A nanosheet of MnZnPCl (space group R3m) (3 layers) was studied in MACE-MPA-0+D3(BJ) (machine-learned potential) (remark: not the ground state), where its cleaving energy equals 0.26 J m-2.
Cs2PbSnBr5Cl (space group Amm2) was studied in hybrid DFT (HSE06) (remark: doubtful: it includes the strain energy of another functional's geometry), where its ΔH_mix relative to Cs2PbSnBr6 (P4/mmm) and Cs2PbSnCl6 (P4/mmm) equals 0.015 meV/atom.
A neutral iron monovacancy (V_Fe) in MgGeFe4O8 (space group F-43m) (28-atom cell) was studied in hybrid DFT (HSE06), where its total spin magnetic moment of the cell equals 30 μ_B and its largest single-site spin moment (m_max) equals 3.999 μ_B.
KLiBi2O6 (space group R32) was studied in DFT (PBEsol) (remark: doubtful: the gap is so narrow that the bands may be inverted), where its electron band mass equals 1.06 m₀.
The (100) surface of ZrGe2SiO8 (space group Cmmm) (9.3 Å film) was studied in DFT (PBEsol), where its ionization energy equals 6.93 eV.
The (010) surface of Si3Ge2Sn (space group Imm2) (8.1 Å film, hydrogen-capped) was studied in DFT (PBEsol), where its ionization energy equals 4.40 eV.
The (10-10) surface of TaN (space group P-62m) (12.1 Å film) was studied in DFT (PBE), where its vacuum work function equals 4.38 eV. When TaN (phase not stated) is measured, the work function is 4.3 eV (film, approximate, gate metal).
Within DFT (r2SCAN), a (0 0 1) slab of chlorargyrite (AgCl) (14.0 Å film) is found to have a CBM depth below vacuum of 4.20 eV. Measurements on AgCl (Fm-3m) find an electron affinity of 3 eV.
Within DFT (PBEsol), substitutional arsenic on the tellurium site (As_Te) (site 2 of 3) in PtSTe (space group Cm) (1 in 12) is found to have a substitutional energy of -0.03 eV.
Substitutional tellurium on the phosphorus site (Te_P) in TaP (space group P-6m2) (under -1.2% of biaxial strain in the (0001) plane, 25% Te) was studied in DFT (r2SCAN), where its mean density of states in a window of roughly ±0.4 eV centred on E_F equals 0.320 states/eV per atom.
A neutral interstitial hydrogen atom (H_i) in Nb5Sb4 (space group I4/m) (27-atom cell) was studied in DFT (PBE), where its mean density of states in a window of roughly ±0.4 eV centred on E_F equals 0.455 states/eV per atom.
Within DFT (r2SCAN), substitutional titanium on the tungsten site (Ti_W) in WN (space group P6_3mc) (25% Ti) is found to have a mean density of states in a window of roughly ±0.4 eV centred on E_F of 0.488 states/eV per atom.
Within r²SCAN+D3(BJ), Zn2PBr (space group P3m1) (remark: doubtful: the gap is so narrow that the bands may be inverted) is found to have an electron band mass of 0.22 m₀.
Within rev-vdW-DF2, substitutional bromine on the selenium site (Br_Se) in WMo3Se2Te6 (space group P-6m2) (1 in 6) is found to have a substitutional energy of 0.73 eV.
A nanosheet of H4FeMnO4 (space group P2/m) (1 layer) was studied in DFT-LDA (remark: not the ground state), where its magnetization M equals 0.57 Bohr magnetons per atom.
Within DFT (PBE), a (1 1 0)-oriented Ti2SiGe surface (space group P2/m) (6.8 Å film) is found to have a surface energy of 1.24 J m-2.
A nanosheet of MoSSe (space group Cm) (1 layer) was studied in PET-OMAD-S+D3(BJ) (machine-learned potential), where its formation energy per atom equals -0.74 eV per atom.
Within PET-OMat-S (machine-learned potential), substitutional silicon on the titanium site (Si_Ti) in Hf2ZrTiO8 (space group I-4) (1 in 4) is found to have a substitutional energy of 1.00 eV.
Pb substituting for Al (site 2 of 3) in GaAl3O6 (space group R3) (1 in 12) was studied in DFT (PBEsol), where its substitutional energy equals 8.15 eV.
Within DFT-LDA, substitutional gallium on the silicon site (Ga_Si) in MoSi (space group P2_13) (6.25% Ga) (remark: doubtful: the average over energy may be far from the value at the Fermi level itself, and can even change the other way) is found to have a mean density of states in a window of roughly ±0.4 eV centred on E_F of 0.655 states/eV per atom.
a (0 1 0)-oriented NbW3 surface (space group Cmmm) (4.5 Å film) was studied in DFT (PBEsol), where its mean density of states in a window of roughly ±0.2 eV centred on E_F equals 0.924 states/eV per atom.
Within PBE0@PBE, neutral antisite selenium on the sulfur sublattice (Se_S) in Pb4SeS3 (space group Pm-3m) (32-atom cell) is found to have a calculated largest E_g near the Fermi energy of 1.118 eV and a calculated occupied-unoccupied gap of 1.118 eV.
HfSnTeSSe2 (space group P1) was studied in PET-OMat-S (machine-learned potential), where its atomic volume equals 35.7 A^3/atom.
Within PBE+D3(BJ), a neutral indium monovacancy (V_In) in In2GaAlO6 (space group P-6m2) (30-atom cell) is found to have a calculated largest E_g near the Fermi energy of 1.932 eV and a calculated occupied-unoccupied gap of 0.024 eV.